Simulation summary

Crystal; Symmetry; System; Functional; Remark; Result
beta-AgGaO₂; -; biaxial ε∥ = +0.5%, (100) plane; DFT-r2SCAN; doubtful; mh* (harmonic average over directions) 5.084 m_0
Al₄CO₄; Cmc2₁, no. 36; strained +6.75% in shear between [010] and [100]; DFT (LDA); doubtful; mh* (harmonic average over directions) 4.491 m_0
C₁₃H₁₀N₄O₅; C2, no. 5; biaxial ε∥ = -3%, (010) plane; rVV10; doubtful; mh* (harmonic average over directions) 2.500 m_0
Ti4N2O5; I4cm; on the lattice of Zr4N2O5; DFT-r2SCAN; -; mh* (harmonic average over directions) 1.733 m_0
zinc-blende AlN; -; external pressure of 6 GPa; SCAN+rVV10; doubtful; mh* (harmonic average over directions) 0.698 m_0
GeSSe; I2₁2₁2₁, no. 24; -; DFT-PBEsol; doubtful; mh* (harmonic average over directions) 0.481 m_0
Rb₂TaNbO₆; Imm2, no. 44; -; DFT-r2SCAN; doubtful; mh* (harmonic average over directions) 1.657 m_0
C₆H₁₂N₂S₄; P-1, no. 2; external pressure of 1 GPa; r²SCAN+D3(BJ); doubtful; mh* (harmonic average over directions) 1.937 m_0
MgSn₃O₄; I4mm, no. 107; strained +1.2% in shear between [110] and [001]; rev-vdW-DF2; -; "mh* (harmonic average over directions) 0.921 m_0; E_strained − E_unstrained 0.125 meV atom⁻¹; shearing stress 0.186 GPa"
Ca₃Y₂MoO₉; P-3m1, no. 164; -; DFT-r2SCAN; -; mh* (harmonic average over directions) 1.492 m_0
Cs₂TeCl₂Br₄; I4/mmm, no. 139; -; HLE16; -; mh* (harmonic average over directions) 2.583 m_0
PbSrSTe; R3m, no. 160; -; MS1; -; mh* (harmonic average over directions) 0.851 m_0
CS₂; P4₂/mnm, no. 136; external pressure of 1 GPa; mBJ; doubtful; mh* (harmonic average over directions) 1.051 m_0
Ag₄CuCl₅; R3m, no. 160; -; vdW-DF-C09; -; mh* (harmonic average over directions) 1.628 m_0
BaSbAsO₆; P312, no. 149; -; SCAN; doubtful; mh* (harmonic average over directions) 3.076 m_0
Ge₃AsO₄F₃; P1, no. 1; -; DFT-PBEsol; -; mh* (harmonic average over directions) 2.137 m_0
In₄GaYN₆; P3, no. 143; -; DFT-PBEsol; -; mh* (harmonic average over directions) 2.144 m_0
Na3BiAs6Se12; P-3; -; MS1; -; mh* (harmonic average over directions) 0.906 m_0
WMo₂Se₄Te₂; P3m1, no. 156; +3.6% [11-20] uniaxial strain; SOGGA; -; mh* (harmonic average over directions) 0.602 m_0
GeTiO₄; C2, no. 5; -; DFT (LDA); doubtful; mh* (harmonic average over directions) 2.748 m_0
La4SiGeBr4; P2/m; +1.2% shear strain between [100] and [010]; rev-vdW-DF2; doubtful; mh* (harmonic average over directions) 0.865 m_0
delafossite CuInO₂; R-3m, no. 166; strained +3.38% in shear between [0001] and [11-20]; PBEsol+D3; doubtful: the gap is so narrow that the bands may be inverted; mh* (harmonic average over directions) 3.334 m_0
Al2Se3; Imm2; -; AM05; -; mh* (harmonic average over directions) 0.914 m_0
Mg₄SnO₅; I4, no. 79; -; vdW-DF-cx; -; mh* (harmonic average over directions) 1.103 m_0